First-principles data

| Formula | Case | Method | Remark | Activation energy relative to the separately adsorbed reactants [eV] |
|---|---|---|---|---|
| reaction hfac* + O* → CF3C(O)CC(CF3)O* + OH* on Ir(111) | hfac: hexafluoroacetylacetonate | RPBE//rev-vdW-DF2 | - | 0.74 |
| reaction Ru(Me-amd)2* + H* → Ru(Me-amd)* + HMe-amd* on Ru(10-11) | HMe-amd: N,N'-dimethylacetamidine, Me-amd: N,N'-dimethylacetamidinate | rev-vdW-DF2 | this method missed its lab check; the saddle is only one stage's, and another may be higher; DFT didn't follow the whole path | 2.35 |
| the reaction TiCl4* + SiI3* → TiCl3* + SiClI3* on Si-terminated C49-TiSi2(021) (axes a < c < b) | - | optB88-vdW//rev-vdW-DF2 | the same calculation in rev-vdW-DF2 missed its lab check; the surface itself rearranges; an adsorbate has partly split; close to its periodic image, so may depend on the cell's size; DFT didn't follow the whole path | 0.31 |
| surface reaction Al(CH₃)₃I* + TiI₃* → Al(CH₃)₂I* + Ti(CH₃)I₃* on the Al-terminated γ-TiAl(110) surface | - | optB88-vdW//rev-vdW-DF2 | the same calculation in rev-vdW-DF2 missed its lab check; the saddle is only one stage's, and another may be higher; a lower minimum lies just before the saddle; DFT didn't follow the whole path; a reactant or product has no intact minimum | 0.10 |
| the reaction CH2* + O* → CH* + OH* on Mo(111) | - | optB88-vdW//rev-vdW-DF2 | the same calculation in rev-vdW-DF2 missed its lab check | 0.79 |
| the reaction (Cp)* + O* → cyclo[CCHCHCHCH]* + OH* on W(110) | - | RPBE//rev-vdW-DF2 | - | 1.51 |
| reaction RhCp(CO)2* + O* → RhCp(CO)* + CO2* on Rh(111) precovered with 10.2 O per nm² | 1.57 nm² surface supercell | rev-vdW-DF2 | this method missed its lab check on clean surfaces' barriers | 1.15 |
| step in which adsorbed CH₂ and adsorbed O react to give adsorbed CH and adsorbed OH on Ni(111) | - | r²SCAN+rVV10//rev-vdW-DF2 | the same calculation in rev-vdW-DF2 missed its lab check | 1.17 |
| MoCl₄* + Si* -> MoCl₃* + SiCl* step on the Si-terminated tetragonal MoSi₂(112) slab | - | RPBE//rev-vdW-DF2 | the surface itself rearranges | 0.83 |
| surface reaction Ta(NH)F₃(ads) + H(ads) → Ta(NH)F₂(ads) + HF(ads) on N-terminated ε-TaN(101̄1) | - | optB88-vdW//rev-vdW-DF2 | the same calculation in rev-vdW-DF2 missed its lab check; only an estimate, as no saddle converged; a reactant or product has no intact minimum | 2.90 |
| the reaction Al(CH3CH(CH2)CH3)3Cl* + Rh(PF3)2* → Al(CH3CH(CH2)CH3)2Cl* + Rh(CH3CH(CH2)CH3)(PF3)2* on Al/Rh-terminated RhAl(110) | - | RPBE//rev-vdW-DF2 | - | 1.45 |